Calculated properties

| formula | symmetry | functional | result |
|---|---|---|---|
| Tl2CaBr8 | C2/m | r2SCAN+rVV10 | volume 34 Å³ per atom |
| CaLa2PdO6 | P21/c | GW (G0W0 from r2SCAN) | calculated band gap 3.8 eV |